{"formula": "hexagonal La2O3", "case": "diffusion of interstitial C, +4 charge state", "xc": "CCSD(T) embedded in RPA+", "remark": "The lowest form's or the saddle's largest moves, in the smaller cell and then in HSE06, add up to over 0.8 Å, so HSE06's value is less sure; In earlier runs, with structures that HSE06 relaxed itself, its barrier was 1.57 eV, so r2SCAN's may not suit this or the later methods; this method missed its lab check", "E_mig (within the (0 0 1) plane) [eV]": 1.47}
{"formula": "CsCl-type CsI", "case": "I vacancy diffusion, +1 charge state", "xc": "r²SCAN", "remark": "not checked against measurements", "activation energy for one nearest-neighbor hop (4.62 Å) [eV]": 0.33}
{"formula": "zincblende CdTe", "case": "diffusion of interstitial P, +1 charge state", "xc": "r²SCAN", "remark": "At the highest saddle the closed shell isn't the lowest electronic state", "migration barrier in all three dimensions [eV]": 0.65}
{"formula": "bixbyite Sc2O3", "case": "diffusion of interstitial Cl, +1 charge state", "xc": "HSE06", "migration barrier in all three dimensions [eV]": 2.03}